First-principles data

LiSrAuGe (#156) by DFT (PBE) → density 6.21 g/cm³, energy above competing phases 318 meV/atom, cohesive energy 2.79 eV/atom, states at Fermi level 0.42 per eV per atom
Zr2Al (I4/mcm) by r2SCAN meta-GGA → density 5.51 g/cm³, energy above competing phases 47 meV/atom, cohesive energy 5.35 eV/atom, states at Fermi level 0.94 per eV per atom [observed: Zr2Al (phase not stated): density = 5.654 g/cm³ (X-ray density)]
CuHgSbTeSe2 (Cmc21) by r²SCAN+rVV10 → density 6.85 g/cm³, energy above competing phases 91 meV/atom, cohesive energy 2.72 eV/atom
MnTcO3 (#161) by r²SCAN+U → density 6.03 g/cm³